DFT results

Within HISS, a Se-for-O substitution (Se_O) in monoclinic hafnium oxide (space group P21/c, monoclinic) (oxygen site having 4 hafnium neighbours, mean distance 2.20 Å, excess of spin-up over spin-down worth 1 μB at charge +5 and 0 μB at charge +4) (remark: it has rearranged away from the named sites; one charge is never the lowest (negative U); an unsure charge correction; the host also self-traps holes; such values missed their lab check) is found to have a vertical photoionization energy (hole release from charge +5) of 1.45 eV.